Relaxed structures from a DFT study of these cases:
- C on O's site with added H near the interface of amorphous HfO2 on amorphous InGaZn4O7
- C on O's site near the interface of amorphous HfO2 on amorphous InGaZn4O7

They can include metastable forms and reference structures, such as a clean host or a free molecule. Learned potentials proposed many of the starting structures, and made any amorphous part.

A periodic cell (CGa11Hf40In11O156Zn44, charge +6), relaxed in r2SCAN:
263
Lattice="11 0 0 0 11 0 0 0 26.5684" pbc="T T T"
O 4.466 8.6 0.051
O 0 7.124 0.513
O 3.005 6.482 0.598
In 1.503 2.515 0.822
O 9.77 9.503 0.813
O 6.815 8.967 0.895
Zn 0.205 10.799 1.002
Zn 7.389 7.122 1.097
O 6.254 5.542 1.274
Zn 2.897 8.388 1.28
O 5.227 0 1.429
Zn 5.993 1.802 1.371
O 1.344 4.49 1.403
O 1.929 9.987 1.402
In 8.068 10.534 1.543
Zn 4.484 6.019 1.873
O 10.903 1.569 1.991
Zn 3.381 0.082 2.089
Zn 10.249 7.966 2.142
O 7.855 1.488 2.223
O 2.675 1.857 2.449
O 5.417 3.259 2.49
Zn 5.606 9.284 2.484
O 8.936 4.161 2.633
Ga 9.355 2.396 2.743
Zn 6.97 4.346 2.665
O 4.361 7.879 2.708
O 8.487 7.324 2.751
Zn 1.563 5.284 3.093
O 7.132 10.039 3.546
O 3.516 5.538 3.59
O 0.197 6.58 3.628
Zn 1.032 1.852 3.703
In 3.773 3.252 3.701
O 10.335 9.252 3.872
O 4.094 10.593 3.926
In 9.084 5.762 4.054
O 1.75 3.589 4.284
Zn 5.861 0.336 4.383
Ga 3.794 7.265 4.356
Zn 8.308 8.767 4.409
O 10.023 1.955 4.49
O 7.104 4.947 4.536
O 2.309 8.421 4.635
Zn 10.215 0.015 4.703
Ga 0.499 8.044 4.73
O 5.055 2.169 5.049
O 1.343 0.406 5.21
Ga 2.833 10.161 5.155
Zn 6.413 3.46 5.525
Zn 0.944 4.707 5.624
O 8.275 7.289 5.668
O 10.008 5.052 5.814
O 4.962 7.373 5.781
Zn 6.643 6.252 6.012
Zn 9.627 3.141 6.121
O 9.056 10.518 6.163
O 6.156 10.96 6.338
O 0.116 8.053 6.518
O 7.841 2.544 6.738
O 2.141 5.806 6.651
Zn 5.448 9.105 6.719
Zn 4.716 1.336 6.792
Ga 1.216 1.503 6.764
O 3.572 9.868 6.821
Ga 7.811 0.639 6.916
O 0.522 3.171 6.95
O 5.61 4.752 6.903
Zn 4.032 5.848 7.087
In 9.544 6.686 7.308
Zn 10.464 9.777 7.382
O 2.884 1.335 7.535
Zn 1.667 7.454 7.791
O 0.074 0.614 7.931
Zn 1.339 4.574 8.164
O 7.933 5.625 8.261
O 6.425 8.396 8.317
Ga 2.786 10.582 8.421
O 5.323 2.106 8.497
In 6.747 3.734 8.476
O 3.51 7.054 8.627
O 7.77 0.388 8.746
O 0.079 6.023 8.651
O 1.525 9.239 8.723
O 9.688 8.642 8.779
Zn 3.48 2.405 9.302
O 2.823 4.191 9.268
Zn 4.701 8.458 9.282
In 7.876 9.418 9.414
O 4.331 10.349 9.53
Zn 5.912 0.622 9.595
Ga 0.343 1.159 9.682
O 2.103 0.777 9.962
In 7.105 6.478 9.971
O 10.916 2.975 10.099
O 5.715 4.798 10.084
In 3.841 5.725 10.236
In 0.191 9.133 10.346
O 7.372 2.841 10.404
Ga 10.587 5.802 10.445
O 10.197 0.068 10.662
Zn 8.369 1.185 10.681
C 0.388 3.961 10.82
O 5.349 7.378 10.761
O 8.816 5.553 11.1
O 8.163 8.087 11.072
O 4.135 1.951 11.198
O 7.08 10.773 11.175
O 0.285 7.287 11.26
Zn 5.652 3.251 11.403
In 3.432 10.826 11.463
O 1.321 3.874 11.635
Zn 8.532 3.764 11.739
O 1.721 9.648 11.993
Zn 2.527 2.416 12.246
O 3.403 6.402 12.201
Zn 1.911 7.68 12.293
Zn 8.147 9.427 12.4
O 8.968 1.987 12.494
O 4.8 9.616 12.472
Zn 10.308 0.587 12.644
Zn 8.395 6.745 12.644
Ga 4.956 7.721 12.567
Zn 6.157 0.012 12.965
O 0.959 1.448 13.038
O 5.024 3.985 13.114
O 6.498 6.944 13.407
O 9.753 9.918 13.515
Zn 3.386 5.026 13.619
O 3.699 0.687 13.683
O 8.06 4.295 13.653
O 6.448 1.73 13.858
Zn 1.721 10.808 13.858
O 7.14 9.591 14.045
O 2.666 3.178 14.092
Zn 6.251 5.066 14.105
O 1.393 7.428 14.09
Ga 8.173 2.446 14.201
O 9.428 6.868 14.249
Zn 10.759 8.367 14.338
O 4.31 7.917 14.379
Hf 4.625 2.347 14.618
Zn 4.235 10.04 14.626
Hf 0.769 2.545 14.88
O 10.71 4.321 14.855
Zn 0.852 5.785 14.997
O 9.619 1.796 15.239
O 2.321 9.64 15.277
Hf 8.99 5.287 15.413
O 2.812 5.611 15.402
Hf 6.234 7.896 15.436
Hf 8.638 10.069 15.381
O 1.021 0.768 15.614
O 6.985 5.931 15.831
Hf 2.754 7.691 15.803
O 4.942 4.067 15.864
O 7.92 3.538 16.133
O 5.439 9.729 16.103
O 10.457 9.339 16.162
O 7.603 0.521 16.268
O 4.794 1.417 16.34
O 7.96 8.486 16.272
O 0.854 7.096 16.495
O 1.668 3.228 16.647
O 4.767 7.205 16.825
Hf 1.265 10.379 17.039
Hf 3.232 4.479 17.081
Hf 8.798 1.954 17.296
O 9.541 5.872 17.294
Hf 5.862 0.202 17.429
Hf 6.509 4.573 17.387
Hf 10.365 7.717 17.633
O 2.595 8.82 17.614
O 10.38 0.749 17.955
O 2.15 0.747 18.121
O 10.155 3.307 18.198
O 2.873 6.095 18.252
Hf 0.959 2.265 18.431
O 4.823 4.16 18.389
O 7.574 3.19 18.548
Hf 4.089 7.879 18.565
O 7.736 0.565 18.709
O 0.196 9.445 18.664
O 7.401 5.825 18.779
O 8.766 8.629 18.813
O 4.981 9.819 18.764
O 2.328 3.724 19.087
O 5.263 1.495 19.191
Hf 9.102 4.769 19.256
O 0.458 7.005 19.334
Hf 9.437 10.511 19.512
O 5.616 7.38 19.825
Hf 1.822 5.575 20.033
Hf 4.199 3.144 20.051
Hf 7.655 7.638 20.151
Hf 1.133 8.742 20.33
O 0.794 1.921 20.439
Hf 7.253 1.958 20.394
O 2.917 7.523 20.434
O 2.521 10.228 20.442
Hf 4.484 10.899 20.395
O 10.92 4.627 20.57
O 9.131 1.181 20.688
O 8.553 3.667 20.849
O 9.005 6.353 20.778
O 5.894 3.423 21.039
O 10.961 10.327 21.015
O 3.456 1.555 21.138
O 3.553 4.907 21.094
O 8.426 9.523 21.189
O 6.291 0.376 21.28
Hf 10.246 2.667 21.508
Hf 4.781 7.382 21.689
Hf 1.712 0.606 21.782
O 4.779 9.429 21.827
O 10.983 7.957 22.015
O 6.806 7.941 22.085
O 1.416 5.928 22.207
Hf 10.241 5.85 22.334
O 5.779 5.864 22.643
O 7.591 2.272 22.683
Hf 6.682 9.972 22.656
Hf 9.946 9.808 22.79
O 10.948 1.158 22.87
O 1.81 3.264 22.918
Hf 6.607 4.028 22.875
O 1.722 9.679 22.93
O 10.385 3.913 23.128
Hf 3.044 4.699 23.078
O 3.547 7.205 23.281
O 8.344 5.427 23.391
Hf 1.526 7.668 23.452
O 8.358 10.82 23.537
O 4.688 3.474 23.578
O 2.443 0.972 23.722
O 8.881 8.222 23.726
Hf 7.167 7.044 24.067
O 5.769 0.518 24.179
Hf 0.641 2.453 24.438
O 6.078 8.821 24.424
O 10.98 6.675 24.452
Hf 7.755 1.442 24.598
O 10.87 9.607 24.658
Hf 4.115 1.866 24.776
Zn 9.211 4.088 24.805
O 2.489 5.651 24.809
O 7.282 3.572 24.931
O 9.583 2.116 24.987
Hf 1.905 10.413 24.954
O 5.652 6.087 25.232
O 2.219 8.398 25.24
Hf 3.96 7.128 25.398
O 2.492 2.861 25.572
Hf 9.89 8.085 25.612
O 3.716 0.029 25.726
O 0.048 4.061 25.683
O 8.206 7.013 25.889
O 0.845 0.871 25.969
Hf 5.607 10.165 25.973
Zn 6.02 4.412 26.216
O 7.34 0.324 26.263
O 5.295 2.591 26.279
Hf 1.119 5.64 26.34

A periodic cell (CGa11Hf40In11O156Zn44, charge +4), relaxed in r2SCAN:
263
Lattice="11 0 0 0 11 0 0 0 26.5684" pbc="T T T"
O 4.462 8.579 0.06
O 0.008 7.097 0.507
O 3.014 6.46 0.591
In 1.539 2.487 0.816
O 6.871 8.973 0.849
O 9.799 9.488 0.797
Zn 0.241 10.773 1.015
Zn 7.399 7.109 1.069
O 6.253 5.541 1.26
Zn 2.898 8.376 1.276
Zn 5.967 1.787 1.37
O 1.371 4.466 1.41
O 5.215 10.982 1.443
O 1.911 9.942 1.529
In 8.088 10.538 1.501
Zn 4.495 6.008 1.868
O 10.924 1.557 1.99
Zn 3.39 0.048 2.134
Zn 10.271 7.961 2.126
O 7.874 1.469 2.228
Zn 5.659 9.243 2.427
O 2.68 1.839 2.461
O 5.422 3.244 2.504
O 8.962 4.144 2.612
Zn 6.979 4.333 2.628
Ga 9.374 2.382 2.724
O 8.516 7.308 2.743
O 4.378 7.879 2.708
Zn 1.587 5.273 3.091
O 7.141 10.023 3.541
O 3.521 5.546 3.604
O 0.221 6.569 3.639
Zn 1.046 1.84 3.702
In 3.79 3.233 3.694
O 10.34 9.247 3.877
In 9.098 5.734 4.028
O 4.087 10.614 3.983
O 1.771 3.574 4.299
Ga 3.799 7.278 4.343
Zn 8.306 8.714 4.339
Zn 5.873 0.31 4.373
O 10.033 1.953 4.487
O 7.125 4.951 4.518
Zn 10.2 0.011 4.692
Ga 0.502 8.043 4.731
O 2.314 8.417 4.672
O 5.07 2.162 5.069
O 1.337 0.397 5.237
Ga 2.828 10.16 5.186
Zn 6.413 3.477 5.492
Zn 0.959 4.701 5.62
O 8.287 7.297 5.671
O 10.02 5.045 5.807
O 4.96 7.384 5.781
Zn 6.636 6.265 5.941
Zn 9.631 3.136 6.103
O 9.083 10.56 6.193
O 6.168 10.953 6.351
O 0.122 8.055 6.527
O 7.845 2.556 6.744
O 2.147 5.795 6.669
Zn 5.462 9.105 6.717
Zn 4.723 1.334 6.793
Ga 1.216 1.502 6.776
Ga 7.814 0.654 6.923
O 5.625 4.766 6.9
O 3.577 9.862 6.852
O 0.522 3.169 6.963
Zn 4.045 5.857 7.075
In 9.543 6.673 7.288
Zn 10.464 9.779 7.382
O 2.888 1.335 7.552
Zn 1.67 7.456 7.791
O 0.097 0.608 7.961
Zn 1.34 4.577 8.166
O 7.975 5.607 8.299
O 6.432 8.395 8.335
Ga 2.788 10.585 8.438
O 5.327 2.112 8.503
In 6.753 3.746 8.46
O 3.519 7.055 8.628
O 0.077 6.028 8.651
O 1.542 9.233 8.749
O 7.771 0.4 8.758
O 9.697 8.659 8.795
Zn 3.488 2.411 9.301
O 2.809 4.189 9.293
Zn 4.701 8.465 9.284
In 7.882 9.429 9.418
O 4.336 10.354 9.549
Zn 5.914 0.629 9.601
Ga 0.348 1.165 9.704
O 2.107 0.781 9.986
In 7.106 6.488 9.965
O 10.914 2.978 10.115
O 5.715 4.805 10.079
In 3.843 5.728 10.234
O 7.372 2.851 10.406
Ga 10.575 5.808 10.441
In 0.192 9.14 10.353
O 10.196 0.075 10.68
Zn 8.367 1.197 10.688
C 0.378 3.974 10.829
O 5.349 7.382 10.767
O 8.811 5.563 11.115
O 8.161 8.095 11.078
O 4.136 1.961 11.204
O 7.081 10.782 11.184
O 0.281 7.288 11.26
Zn 5.653 3.261 11.398
In 3.434 10.834 11.479
O 1.31 3.893 11.647
Zn 8.523 3.772 11.746
O 1.722 9.647 12
Zn 2.517 2.428 12.239
O 3.4 6.404 12.2
Zn 1.904 7.678 12.297
Zn 8.155 9.435 12.403
O 8.959 1.994 12.504
O 4.803 9.618 12.477
Ga 4.952 7.724 12.571
Zn 10.297 0.596 12.662
Zn 8.386 6.751 12.653
Zn 6.158 0.017 12.975
O 0.956 1.454 13.033
O 5.02 3.994 13.109
O 6.492 6.948 13.412
O 9.759 9.918 13.525
Zn 3.382 5.029 13.623
O 3.695 0.685 13.682
O 8.053 4.303 13.655
O 6.442 1.742 13.858
Zn 1.71 10.804 13.857
O 7.143 9.602 14.041
O 2.661 3.178 14.087
Zn 6.245 5.066 14.112
O 1.389 7.422 14.091
Ga 8.167 2.457 14.218
O 9.423 6.872 14.254
O 4.301 7.918 14.379
Zn 10.761 8.363 14.367
Hf 4.618 2.352 14.618
Zn 4.225 10.046 14.638
Hf 0.76 2.539 14.883
O 10.7 4.322 14.852
Zn 0.85 5.778 15.005
O 9.622 1.792 15.233
O 2.315 9.636 15.279
Hf 8.986 5.295 15.424
O 2.809 5.61 15.404
Hf 6.219 7.895 15.444
Hf 8.635 10.067 15.388
O 1.014 0.759 15.604
O 6.978 5.925 15.831
Hf 2.75 7.69 15.814
O 4.93 4.065 15.855
O 7.924 3.529 16.123
O 5.439 9.733 16.101
O 10.45 9.335 16.176
O 7.601 0.525 16.261
O 4.797 1.413 16.332
O 7.943 8.487 16.262
O 0.853 7.095 16.494
O 1.661 3.229 16.637
O 4.759 7.209 16.826
Hf 3.222 4.478 17.091
Hf 1.263 10.386 17.05
Hf 8.801 1.946 17.307
O 9.547 5.881 17.293
Hf 5.866 0.207 17.44
Hf 6.505 4.556 17.392
O 2.597 8.823 17.613
Hf 10.38 7.716 17.667
O 10.39 0.748 17.942
O 2.155 0.764 18.103
O 10.151 3.311 18.181
O 2.871 6.097 18.251
Hf 0.952 2.27 18.437
O 4.814 4.149 18.383
O 7.568 3.17 18.541
Hf 4.085 7.875 18.58
O 7.738 0.553 18.702
O 0.206 9.448 18.681
O 7.383 5.8 18.751
O 8.762 8.63 18.783
O 4.976 9.819 18.753
O 2.324 3.728 19.072
O 5.262 1.488 19.179
Hf 9.086 4.77 19.255
O 0.471 7.016 19.341
Hf 9.44 10.503 19.523
O 5.627 7.399 19.826
Hf 4.204 3.143 20.062
Hf 1.812 5.566 20.052
Hf 7.663 7.685 20.179
O 0.795 1.922 20.43
Hf 7.251 1.953 20.419
O 2.923 7.52 20.432
Hf 1.136 8.745 20.369
O 2.513 10.236 20.416
Hf 4.477 10.896 20.391
O 10.919 4.623 20.557
O 9.142 1.194 20.671
O 9.013 6.369 20.726
O 8.56 3.669 20.839
O 5.897 3.43 21.028
O 10.96 10.331 21.023
O 3.458 1.553 21.13
O 3.53 4.879 21.095
O 8.45 9.503 21.149
O 6.288 0.36 21.267
Hf 10.255 2.682 21.519
Hf 4.778 7.389 21.701
Hf 1.708 0.605 21.785
O 4.747 9.444 21.829
O 10.962 7.952 22.021
O 6.791 7.975 22.099
O 1.413 5.924 22.198
Hf 10.199 5.849 22.345
O 5.746 5.862 22.617
O 7.57 2.272 22.655
Hf 6.609 10.011 22.729
Hf 9.92 9.816 22.799
O 10.941 1.147 22.852
O 1.77 3.24 22.893
Hf 6.624 4.047 22.895
O 1.745 9.649 22.89
O 10.339 3.922 23.134
Hf 3.014 4.654 23.084
O 8.308 5.492 23.283
O 3.541 7.236 23.281
Hf 1.513 7.652 23.458
O 8.335 10.838 23.501
O 4.677 3.461 23.566
O 2.433 0.956 23.71
O 8.856 8.257 23.748
Hf 7.165 7.036 24.063
O 5.76 0.471 24.158
Hf 0.616 2.421 24.45
O 10.954 6.655 24.437
O 6.03 8.794 24.44
Hf 7.786 1.483 24.602
O 10.882 9.588 24.63
Hf 4.129 1.862 24.798
O 2.476 5.66 24.788
O 7.313 3.608 24.891
Zn 9.238 4.099 24.874
Hf 1.918 10.399 24.93
O 9.608 2.037 24.981
O 5.643 6.068 25.206
O 2.199 8.385 25.247
Hf 3.974 7.135 25.389
O 2.48 2.862 25.547
Hf 9.887 8.068 25.606
O 3.709 0.004 25.722
O 0.057 4.043 25.7
O 8.24 6.946 25.861
O 0.885 0.833 25.985
Hf 5.607 10.149 26.009
O 7.33 0.351 26.247
Zn 6.015 4.384 26.206
O 5.268 2.558 26.263
Hf 1.137 5.618 26.346

A periodic cell (CGa11Hf40In11O156Zn44, charge +6), relaxed in HSE06:
263
Lattice="11 0 0 0 11 0 0 0 26.5684" pbc="T T T"
O 4.473 8.566 0.079
O 0.044 7.069 0.488
O 3.038 6.432 0.573
In 1.575 2.422 0.821
O 6.896 8.928 0.816
O 9.816 9.457 0.781
Zn 7.409 7.039 1.012
Zn 0.287 10.719 1.005
O 6.25 5.48 1.259
Zn 2.889 8.332 1.255
Zn 5.971 1.72 1.366
O 1.425 4.398 1.393
In 8.097 10.481 1.458
O 5.203 10.916 1.485
O 1.897 9.862 1.639
Zn 4.486 5.942 1.851
O 10.951 1.501 1.991
Zn 10.259 7.91 2.089
O 7.888 1.355 2.247
Zn 3.393 10.952 2.215
Zn 5.681 9.141 2.37
O 2.691 1.757 2.466
O 5.45 3.145 2.557
O 8.969 4.017 2.581
Zn 6.989 4.257 2.588
Ga 9.383 2.262 2.723
O 8.536 7.181 2.686
O 4.397 7.796 2.715
Zn 1.589 5.149 3.098
O 3.519 5.442 3.604
O 7.12 9.904 3.553
Zn 1.045 1.715 3.69
In 3.792 3.128 3.682
O 0.205 6.397 3.684
O 10.312 9.1 3.903
In 9.11 5.595 3.96
O 4.028 10.454 4.098
O 1.792 3.448 4.333
Ga 3.803 7.171 4.311
Zn 8.268 8.541 4.258
Zn 5.832 0.128 4.396
O 10.006 1.779 4.5
O 7.161 4.777 4.52
Ga 0.455 7.888 4.729
O 2.274 8.23 4.68
Zn 10.117 10.843 4.773
O 5.046 1.982 5.036
O 1.285 0.241 5.21
Ga 2.729 9.974 5.221
Zn 6.415 3.272 5.369
O 8.275 7.111 5.569
Zn 0.968 4.56 5.653
O 10.005 4.842 5.741
O 4.92 7.215 5.805
Zn 6.625 6.042 5.943
Zn 9.582 2.955 6.087
O 9.028 10.316 6.297
O 6.044 10.77 6.432
O 0.146 7.885 6.557
Ga 1.176 1.382 6.694
O 7.779 2.331 6.745
Zn 5.364 8.93 6.731
Zn 4.679 1.266 6.775
O 5.437 4.505 6.782
O 2.078 5.688 6.825
Ga 7.742 0.425 6.967
O 0.519 3.041 6.984
Zn 3.992 5.733 7.01
O 3.252 9.426 6.96
In 9.479 6.419 7.133
O 2.834 1.115 7.491
Zn 10.414 9.5 7.489
Zn 1.893 7.654 7.588
O 10.943 0.531 7.816
O 7.692 5.457 8.004
Zn 1.171 4.537 8.219
In 6.607 3.593 8.325
O 6.39 8.281 8.361
O 5.211 1.991 8.529
Ga 2.664 10.461 8.463
O 10.622 5.556 8.703
O 3.506 7.023 8.706
O 7.708 0.198 8.813
O 9.424 8.059 8.767
O 1.198 9.325 8.849
Zn 3.369 2.331 9.304
Zn 4.701 8.391 9.42
Ga 0.3 0.947 9.511
Zn 5.824 0.504 9.613
O 2.404 4.002 9.613
In 6.837 6.353 9.632
In 7.819 9.262 9.554
O 4.194 10.254 9.58
O 5.411 4.817 9.917
O 2.036 0.793 9.961
Ga 10.064 6.673 10.014
O 10.88 2.918 10.115
In 3.524 5.609 10.212
O 7.317 3.063 10.332
O 10.136 0.216 10.694
Zn 8.199 1.35 10.686
In 0.111 9.295 10.732
C 0.318 3.657 10.914
O 5.831 7.686 10.854
O 8.582 5.935 10.95
O 0.481 7.288 10.982
O 4.131 1.967 11.155
O 8.968 8.634 11.249
O 6.96 10.936 11.236
Zn 5.572 3.358 11.347
In 3.39 10.85 11.5
Zn 8.383 4.091 11.684
O 0.582 4.402 11.742
O 3.525 6.531 12.083
O 1.697 9.719 12.092
Zn 1.919 7.664 12.273
O 8.943 2.279 12.368
Zn 2.804 2.303 12.519
O 4.72 9.682 12.54
Zn 8.376 9.926 12.452
Zn 10.29 0.98 12.638
Zn 8.391 7.1 12.604
Ga 5.051 7.837 12.573
Zn 6.065 0.204 13.044
O 1.029 1.662 12.992
O 5.096 4.169 13.079
O 6.595 7.175 13.461
O 3.966 0.903 13.63
O 8.12 4.504 13.609
O 10.091 10.236 13.624
Zn 3.52 5.205 13.678
O 6.549 1.967 13.898
Zn 1.212 10.673 13.89
O 1.446 7.42 14.047
O 7.315 9.962 13.981
O 2.741 3.346 14.125
Zn 6.34 5.257 14.091
Ga 8.245 2.672 14.194
O 9.457 6.99 14.209
O 4.339 7.906 14.376
Zn 10.828 8.3 14.619
Zn 4.109 10.195 14.626
Hf 4.78 2.534 14.705
Hf 0.829 2.644 14.914
O 10.725 4.398 14.871
Zn 0.939 5.793 15.047
O 9.666 1.882 15.144
O 2.292 9.7 15.217
Hf 9.037 5.45 15.432
O 2.866 5.698 15.445
Hf 8.744 10.285 15.392
Hf 6.231 8.04 15.487
O 1.035 0.826 15.563
O 7.04 6.062 15.848
Hf 2.804 7.774 15.801
O 5.011 4.244 15.867
O 5.429 9.892 16.01
O 8.005 3.665 16.094
O 7.95 8.708 16.196
O 10.492 9.435 16.233
O 7.649 0.673 16.284
O 4.881 1.577 16.387
O 0.853 7.218 16.425
O 1.71 3.317 16.644
O 4.802 7.346 16.847
Hf 3.276 4.566 17.138
Hf 1.303 10.476 17.064
Hf 8.843 2.065 17.312
O 9.6 5.992 17.302
Hf 5.921 0.299 17.445
Hf 6.569 4.669 17.403
O 2.632 8.913 17.574
Hf 10.45 7.801 17.744
O 10.43 0.841 17.916
O 2.196 0.87 18.07
O 10.205 3.407 18.17
O 2.905 6.186 18.251
O 4.876 4.227 18.387
Hf 0.987 2.357 18.452
O 7.618 3.261 18.521
Hf 4.105 7.974 18.602
O 7.79 0.636 18.706
O 0.267 9.54 18.713
O 5.017 9.9 18.722
O 7.438 5.89 18.764
O 8.812 8.682 18.759
O 2.38 3.806 19.064
O 5.318 1.55 19.183
Hf 9.134 4.838 19.28
O 0.532 7.099 19.36
Hf 9.484 10.569 19.527
O 5.655 7.48 19.823
Hf 4.257 3.204 20.063
Hf 1.852 5.629 20.075
Hf 7.703 7.744 20.174
O 0.838 1.983 20.427
Hf 7.294 1.997 20.433
O 2.963 7.579 20.442
Hf 1.185 8.821 20.421
O 2.555 10.309 20.391
Hf 4.519 10.96 20.382
O 10.957 4.683 20.548
O 9.186 1.24 20.679
O 9.046 6.424 20.74
O 8.611 3.703 20.826
O 5.942 3.476 21.033
O 10.997 10.391 21.043
O 3.501 1.611 21.112
O 3.562 4.921 21.098
O 8.523 9.529 21.113
O 6.329 0.39 21.258
Hf 10.298 2.728 21.525
Hf 4.817 7.436 21.705
Hf 1.746 0.663 21.778
O 4.76 9.494 21.816
O 10.996 7.987 22.025
O 6.819 8.043 22.095
O 1.443 5.958 22.192
Hf 10.219 5.89 22.369
O 5.802 5.909 22.608
O 7.589 2.302 22.657
O 10.986 1.195 22.847
O 1.807 9.659 22.84
Hf 9.922 9.823 22.783
Hf 6.575 10.066 22.757
O 1.793 3.264 22.904
Hf 6.638 4.074 22.914
O 10.365 3.959 23.131
Hf 3.032 4.685 23.081
O 8.325 5.501 23.29
O 3.569 7.227 23.272
Hf 1.542 7.674 23.457
O 8.338 10.839 23.5
O 4.69 3.498 23.585
O 2.479 0.973 23.692
O 8.886 8.259 23.737
Hf 7.184 7.059 24.042
O 5.766 0.488 24.156
O 10.98 6.659 24.406
O 6.013 8.802 24.439
Hf 0.631 2.443 24.456
Hf 7.807 1.491 24.601
O 10.938 9.557 24.588
Hf 4.141 1.88 24.803
O 2.492 5.678 24.784
O 7.327 3.599 24.89
Zn 9.247 4.114 24.867
Hf 1.951 10.412 24.879
O 9.625 2.043 24.972
O 5.674 6.077 25.198
O 2.252 8.411 25.228
Hf 4 7.136 25.379
O 2.484 2.857 25.561
Hf 9.924 8.052 25.581
O 3.722 0.01 25.715
O 0.061 4.048 25.693
O 8.28 6.931 25.829
O 0.914 0.806 25.979
Hf 5.6 10.142 26.018
O 7.313 0.352 26.248
Zn 6.018 4.369 26.18
O 5.271 2.545 26.28
Hf 1.17 5.578 26.351
